Compound  Symmetry  Method  Log moment slope with log volume  Hydrostatic bulk modulus [GPa]
Fe3 Ir2  C2/m, no. 12  r2SCAN  0.79  221
Au2 Ir1 Sc8  C2/m, no. 12  r2SCAN  0.24  88.7
Fe1 Mn3 Si4 Y2  P-4m2, no. 115  r2SCAN  1.17  95.7
TaCo4Al5  P4/mmm  r2SCAN  3.79  175
B1 Co3 Sn1  Pm-3m, no. 221  r2SCAN  1.49  191
beta-Cr3Al9Si  -  r2SCAN  5.68  102
Mg4MnRh5  P4/mmm  r2SCAN  0.55  135
Ga1 Mg2 Rh1 Sr1  P4/mmm, no. 123  r2SCAN  -0.74  55.8
F1 Sn3 Sr5  I4/mcm, no. 140  r2SCAN  0.43  34.2
Ce1 Ga3 Pd2  P6/mmm, no. 191  r2SCAN  1.10  111
La6 O12 Sn1  P-1, no. 2  r2SCAN  0.60  128
Al4 Mn1 Y1  Pmma, no. 51  r2SCAN  1.73  89.0
ScTi2SnC  P4/mmm  r2SCAN  5.33  124
Hf3Co2Au  P4/mmm  r2SCAN  1.44  151
Co3 Mn1 P4  Pm, no. 6  r2SCAN  7.06  192
FeRu6Al5  Cmmm  r2SCAN  1.22  224